Al2PAs [R3m], -3% uniaxial strain along [0001] | GGA-PBE | calculated VBM–CBM gap: 1.3 eV